Q: What does r2SCAN+rVV10 give for NaAgSrBr4 (Imma, #74)?
A: The average Na Bader charge is 0.87 e, the average Ag Bader charge is 0.52 e, the average Sr Bader charge is 1.58 e and the average Br Bader charge is -0.74 e.

Task: estimate the r2SCAN+rVV10 result for AuBiSb (C2, #5).
Answer: average Au Bader charge -0.50 e, average Bi Bader charge 0.30 e and average Sb Bader charge 0.21 e

Q: What does DFT (r2SCAN) give for Zr4CO (P2/m, #10)?
A: The average Zr Bader charge is 0.92 e, the average C Bader charge is -2.20 e and the average O Bader charge is -1.50 e.

Q: What does DFT (r2SCAN) give for Rb2Sn4O7 (P-1, #2)?
A: The average Rb Bader charge is 0.85 e, the average Sn Bader charge is 1.91 e and the average O Bader charge is -1.33 e.

Q: What does r2SCAN+rVV10 give for NpIBr3 (Pmma, #51)?
A: The average Np Bader charge is 2.06 e, the average I Bader charge is -0.41 e and the average Br Bader charge is -0.55 e.

Q: What does r2SCAN+rVV10 give for ScPoI (Pmmn)?
A: The average Sc Bader charge is 1.68 e, the average Po Bader charge is -1.04 e and the average I Bader charge is -0.64 e.

Task: estimate the r2SCAN+rVV10 result for C12H14CaN4O8 (C2/c, #15).
Answer: average Ca Bader charge 1.64 e, average C Bader charge 0.25 e, average O Bader charge -0.74 e, average N Bader charge -0.24 e and average H Bader charge 0.16 e

Task: estimate the DFT (r2SCAN) result for HfTiPd14 (P4/mmm).
Answer: average Hf Bader charge 1.87 e, average Ti Bader charge 1.62 e and average Pd Bader charge -0.25 e

Task: estimate the DFT (r2SCAN) result for CsP2IO8 (C2/m, #12).
Answer: average Cs Bader charge 0.93 e, average P Bader charge 3.84 e, average I Bader charge 2.83 e and average O Bader charge -1.43 e

Task: estimate the DFT (r2SCAN) result for LiTcF5 (C2/c, #15).
Answer: average Li Bader charge 0.92 e, average Tc Bader charge 2.45 e and average F Bader charge -0.68 e

Task: estimate the DFT (r2SCAN) result for Tb3Co4Sn13 (Pm-3n).
Answer: average Tb Bader charge 1.52 e, average Co Bader charge -0.58 e and average Sn Bader charge -0.17 e

Task: estimate the DFT (r2SCAN) result for Nb2Fe3Zn (R-3m).
Answer: average Nb Bader charge 0.78 e, average Fe Bader charge -0.39 e and average Zn Bader charge -0.40 e

Task: estimate the r2SCAN+rVV10 result for CaZn2BiSb (P3m1, #156).
Answer: average Ca Bader charge 1.41 e, average Zn Bader charge 0.36 e, average Bi Bader charge -1.03 e and average Sb Bader charge -1.10 e

Q: What does DFT (r2SCAN) give for CrRu (Cmmm, #65)?
A: The average Cr Bader charge is 0.75 e and the average Ru Bader charge is -0.75 e.

Task: estimate the r2SCAN+rVV10 result for TeSe2 (Cmmm, #65).
Answer: average Te Bader charge 0.47 e and average Se Bader charge -0.24 e

Task: estimate the DFT (r2SCAN) result for La2Si2O7 (lanthanum pyrosilicate) (P1, #1).
Answer: average La Bader charge 2.26 e, average Si Bader charge 3.30 e and average O Bader charge -1.59 e

Task: estimate the r2SCAN+rVV10 result for Sr2IrSi (R3m, #160).
Answer: average Sr Bader charge 0.92 e, average Ir Bader charge -2.22 e and average Si Bader charge 0.38 e

Q: What does DFT (r2SCAN) give for Ba2CuRhO6 (C2/m, #12)?
A: The average Ba Bader charge is 1.62 e, the average Cu Bader charge is 1.33 e, the average Rh Bader charge is 1.81 e and the average O Bader charge is -1.06 e.

Q: What does r2SCAN+rVV10 give for AgCuBr6 (P-1, #2)?
A: The average Ag Bader charge is 0.63 e, the average Cu Bader charge is 0.81 e and the average Br Bader charge is -0.24 e.

Q: What does DFT (r2SCAN) give for RbMgAlH6 (Imma, #74)?
A: The average Rb Bader charge is 0.85 e, the average Mg Bader charge is 1.67 e, the average Al Bader charge is 2.37 e and the average H Bader charge is -0.81 e.

Q: What does DFT (r2SCAN) give for Ta5Ru6Al (Immm, #71)?
A: The average Ta Bader charge is 1.22 e, the average Ru Bader charge is -1.33 e and the average Al Bader charge is 1.88 e.

Task: estimate the DFT (r2SCAN) result for ScVZn4 (F-43m).
Answer: average Sc Bader charge 1.49 e, average V Bader charge 0.60 e and average Zn Bader charge -0.52 e

Q: What does r2SCAN+U give for SrZnNiF6 (P-31c)?
A: The average Sr Bader charge is 1.76 e, the average Zn Bader charge is 1.51 e, the average Ni Bader charge is 1.49 e and the average F Bader charge is -0.79 e.

Q: What does r2SCAN+rVV10 give for CoBi2 (C2/m, #12)?
A: The average Co Bader charge is -0.14 e and the average Bi Bader charge is 0.07 e.